Simulation summary

compound	space group	theory	theoretical bandgap energy [eV]	experiment
pyrite-type FeSe2	-	hybrid DFT (HSE06)	1.58	FeSe2 (Pnnm): band gap 0.9 eV
TlScSe2	P63/mmc	hybrid DFT (HSE06)	1.10	-
Ta2Ru4ZnSn	R-3m	hybrid DFT (HSE06)	0.36	-
Rb4Cu2HgO4	Pbam	r2SCAN+U	1.89	-
ScPSe4	P21	G0W0 with spin-orbit coupling	2.60	-
HgI2	P63/mmc	G0W0 with spin-orbit coupling	1.30	HgI2 (tetragonal, P42/nmc): band gap 2.13 eV (300 K, direct)
Sc2TcCo	Fm-3m	r2SCAN+rVV10	0.00	-
CsBeSb	I4/mmm	hybrid DFT (HSE06)	0.31	-